First-principles data

According to DFT-HSE06, Rb2Hf3Te7 (P63/m) has a calculated electronic band gap of 0.98 eV.